DFT results

adsorbed SiH2Cl2 → adsorbed SiH2Cl + adsorbed Cl on Co/Si-terminated CoSi(100) bearing 3.2 Me-amd ligands per nm², 1.56 nm² cell, Me-amd: N,N'-dimethylacetamidinate; harmonic transition-state theory on rev-vdW-DF2 (remark: this method missed its lab check on clean surfaces' barriers; the layer rearranges into a lower form than its reference; the layer has a lower arrangement that the search missed); lg(k_rev/s⁻¹) at 300 °C, site-normalised, unit coverages: 1.4
elementary reaction SiH2I2* → SiH2I* + I* on Si-terminated WSi2(112) (tetragonal phase) at a preadsorbed Si coverage of 14.5 nm⁻², cell cross-section 1.24 nm^2; harmonic transition-state theory on rev-vdW-DF2 (remark: this method missed its lab check on clean surfaces' barriers; an adsorbed state may be short-lived; the barrier may be far too high, as the path may not begin at the reactant's lowest pose; the search may have missed a lower arrangement of the layer); lg(k_rev/s⁻¹) at 300 °C, site-normalised, unit coverages: -1.8
the reaction MoI4* + SiI3* → MoI3* + SiI4* on Si-terminated hexagonal MoSi2(10-11); harmonic transition-state theory on optB88-vdW//rev-vdW-DF2 (remark: the same calculation in rev-vdW-DF2 missed its lab check on barriers; the surface itself rearranges); lg(k_rev/s⁻¹) at 300 °C, site-normalised, unit coverages: 6.5
Al(CH3)3Cl(a) + Rh(CO)2(a) → Al(CH3)2Cl(a) + Rh(CH3)(CO)2(a) on a Rh(100) surface; harmonic transition-state theory on RPBE//rev-vdW-DF2 (remark: the path may rise further; only an estimate, as no saddle converged; further bonds break past the saddle); lg(k_rev/s⁻¹) at 300 °C, site-normalised, unit coverages: 1.8
the reaction BH3* → BH2* + H* on Mo(110) precovered with 10.7 O per nm², 1.12 nm² cell; harmonic transition-state theory on RPBE//rev-vdW-DF2 (remark: the layer rearranges into a higher form than its reference, and a lower one may exist; the layer rearranges into a lower form than its reference; the layer has a lower arrangement that the search missed); lg(k_rev/s⁻¹) at 300 °C, site-normalised, unit coverages: 10.6
dissociation of adsorbed Zn(C2H5)2F into adsorbed Zn(C2H5)2 and F on W(110); harmonic transition-state theory on rev-vdW-DF2 (remark: this method missed its lab check on barriers; further bonds break past the saddle); lg(k_rev/s⁻¹) at 300 °C, site-normalised, unit coverages: 11.0
dissociation of adsorbed Zn(C2H5)Cl into adsorbed Zn(C2H5) and Cl on Co(0001); harmonic transition-state theory on rev-vdW-DF2 (remark: this method missed its lab check on barriers; no saddle, as the path falls straight to the products; a reactant or product has no intact minimum); lg(k_rev/s⁻¹) at 300 °C, site-normalised, unit coverages: 3.7
surface reaction SiH3Cl* → SiH2Cl* + H* on the silicon-terminated (111) face of C54-phase TiSi2 at an initial C6H6 coverage of 1.7 per nm², cell cross-section 1.82 nm^2; harmonic transition-state theory on RPBE//rev-vdW-DF2; lg(k_rev/s⁻¹) at 300 °C, site-normalised, unit coverages: 7.4; log10(reaction probability per collision from the gas) at 300 °C, site blocking by the layer ignored: -6.5
CCHCHCHCC* → CCHCHCHC* + C* step on the Si-terminated (210) surface of TiSi (axes b < c < a); harmonic transition-state theory on RPBE//rev-vdW-DF2 (remark: the surface itself rearranges); lg(k_rev/s⁻¹) at 300 °C, site-normalised, unit coverages: 9.0
breakdown of SiH3SiH2SiH2 already adsorbed on Si/Ti-terminated Ti5Si3(0001) into SiH3SiH2* and SiH2*; harmonic transition-state theory on r2SCAN+rVV10//rev-vdW-DF2 (remark: the same calculation in rev-vdW-DF2 missed its lab check on barriers; run without spin, with rev-vdW-DF2's change with spin added; the program warned about an electronic state; only an estimate, as no saddle converged); lg(k_rev/s⁻¹) at 300 °C, site-normalised, unit coverages: -1.0
reaction Ru(chd)(CO)3* → Ru(cyclo[CH2CHCHCHCHCH])(CO)3* + H* on Ru(10-15), chd: 1,3-cyclohexadiene; harmonic transition-state theory on r2SCAN+rVV10//rev-vdW-DF2 (remark: the same calculation in rev-vdW-DF2 missed its lab check on barriers; an adsorbate's ring lies on the surface, and has nearly left its metal; the barrier may be far too high, as the path may not begin at the reactant's lowest pose; it probably has a faster way to split); lg(k_rev/s⁻¹) at 300 °C, site-normalised, unit coverages: -6.1
reaction Ni(cyclo[C(CHCH3)CHCHCHCH])* → Ni* + cyclo[C(CHCH3)CHCHCHCH]* on Ni/Si-terminated NiSi(010) (axes b < a < c); harmonic transition-state theory on RPBE//rev-vdW-DF2 (remark: the barrier may be far too high, as the path may not begin at the reactant's lowest pose; the path may not begin at the reactant's pose); lg(k_rev/s⁻¹) at 300 °C, site-normalised, unit coverages: 2.6
reaction NiCp(NO)* → Ni(NO)* + (Cp)* on Ni(111); harmonic transition-state theory on optB88-vdW//rev-vdW-DF2 (remark: the same calculation in rev-vdW-DF2 missed its lab check on barriers; a ligand is bound by another atom than usual; only an estimate, as no saddle converged); lg(k_rev/s⁻¹) at 300 °C, site-normalised, unit coverages: 6.2
the reaction AlH(CH3)2Cl* → AlH(CH3)Cl* + CH3* on Al/Cu-terminated θ-CuAl2(101); harmonic transition-state theory on r2SCAN+rVV10//rev-vdW-DF2 (remark: the same calculation in rev-vdW-DF2 missed its lab check on barriers; the barrier may be far too high, as the path may not begin at the reactant's lowest pose); lg(k_rev/s⁻¹) at 300 °C, site-normalised, unit coverages: 3.5
the reaction AlH(CH3)2* → AlH(CH3)* + CH3* on Al/Sc-terminated Al3Sc(111) precovered with 2.5 (MeCp) per nm², 2.03 nm² cell; harmonic transition-state theory on rev-vdW-DF2 (remark: this method missed its lab check on clean surfaces' barriers; the surface itself rearranges; may include a further rebuilding of the surface); lg(k_rev/s⁻¹) at 300 °C, site-normalised, unit coverages: 7.0; log10(reaction probability per collision from the gas) at 300 °C, site blocking by the layer ignored: -0.5
dissociation of SiCl3N(C(CH3)(NCH3))(CH3)* into SiCl2N(C(CH3)(NCH3))(CH3)* and Cl* on Co/Si-terminated CoSi2(110); harmonic transition-state theory on optB88-vdW//rev-vdW-DF2 (remark: the same calculation in rev-vdW-DF2 missed its lab check on barriers; the saddle is mainly another motion than the bond's breaking); lg(k_rev/s⁻¹) at 300 °C, site-normalised, unit coverages: -2.6; log10 of the reaction probability per gas-surface collision at 300 °C: -4.6
reaction CH4* → CH3* + H* on Ru/Si-terminated CsCl-type RuSi(110) precovered with 8.2 CH3 per nm², cell cross-section 0.97 nm^2; harmonic transition-state theory on optB88-vdW//rev-vdW-DF2 (remark: the same calculation in rev-vdW-DF2 missed its lab check on clean surfaces' barriers; the surface itself rearranges; the layer rearranges into a higher form than its reference, and a lower one may exist; the barrier may be too high, as the path starts above the reactants' lowest state); lg(k_rev/s⁻¹) at 300 °C, site-normalised, unit coverages: 8.2
the reaction H2* + Cl* → HCl* + H* on Al-terminated Al3Ti(110) precovered with 11.4 Cl per nm², 1.4 nm² cell; harmonic transition-state theory on r2SCAN+rVV10//rev-vdW-DF2 (remark: the same calculation in rev-vdW-DF2 missed its lab check on clean surfaces' barriers; the surface itself rearranges; the layer rearranges into a lower form than its reference; an adsorbed state may be short-lived; the layer has a lower arrangement that the search missed; the barrier may be far too high, as the path may not begin at the reactant's lowest pose; the layer rearranges into a higher form than its reference, and a lower one may exist; may include a further rebuilding of the surface; a lower path, on which other bonds change too, may exist; a lower path may have been missed); lg(k_rev/s⁻¹) at 300 °C, site-normalised, unit coverages: -8.5
reaction Si3H8* → SiH3SiHSiH3* + H* on Si-terminated PtSi(011) (axes b < a < c) precovered with 3.8 CH2CHCH2 per nm², cell cross-section 1.58 nm^2; harmonic transition-state theory on RPBE//rev-vdW-DF2; lg(k_rev/s⁻¹) at 300 °C, site-normalised, unit coverages: -6.5; log10(reaction probability per collision from the gas) at 300 °C, site blocking by the layer ignored: -26.8
reaction Hf(CH3)2Cp2* → Hf(CH2)(CH3)Cp2* + H* on Hf/N-terminated HfN(100); harmonic transition-state theory on optB88-vdW//rev-vdW-DF2 (remark: the same calculation in rev-vdW-DF2 missed its lab check on barriers; the barrier may be too low, as DFT didn't follow the whole path); lg(k_rev/s⁻¹) at 300 °C, site-normalised, unit coverages: -2.5; log10 of the reaction probability per gas-surface collision at 300 °C: -4.2
reaction Ta((CH3)3CN)(N(CH3)2)3(NH3)* → Ta((CH3)3CN)(N(CH3)2)2(NH3)* + N(CH3)2* on N-terminated ε-TaN(10-11); harmonic transition-state theory on optB88-vdW//rev-vdW-DF2 (remark: the same calculation in rev-vdW-DF2 missed its lab check on barriers); lg(k_rev/s⁻¹) at 300 °C, site-normalised, unit coverages: -7.3
H loss from SiH2Cl2* to give SiHCl2* and H* on the Si-terminated (110) facet of Mo3Si already carrying 7.4 Br adatoms per nm², cell cross-section 1.35 nm^2; harmonic transition-state theory on optB88-vdW//rev-vdW-DF2 (remark: the same calculation in rev-vdW-DF2 missed its lab check on clean surfaces' barriers; an adsorbed state may be short-lived; the saddle has no imaginary mode on a rigid slab; the layer rearranges into a higher form than its reference, and a lower one may exist); lg(k_rev/s⁻¹) at 300 °C, site-normalised, unit coverages: 11.0
hydrogen transfer to the surface (SiH2I2* → SiHI2* + H*) on Si-terminated NbSi2(10-12) with an initial Si adatom density of 13.7 nm⁻², cell cross-section 1.53 nm^2; harmonic transition-state theory on RPBE//rev-vdW-DF2 (remark: the layer has a lower arrangement that the search missed); lg(k_rev/s⁻¹) at 300 °C, site-normalised, unit coverages: 0.6; log10 of the reaction probability per gas-surface collision at 300 °C: -12.3
the reaction MoN(PF3)3* → MoN(PF3)2* + PF3* on Mo/N-terminated β-Mo2N(001); harmonic transition-state theory on rev-vdW-DF2 (remark: this method missed its lab check on barriers); lg(k_rev/s⁻¹) at 300 °C, site-normalised, unit coverages: 6.4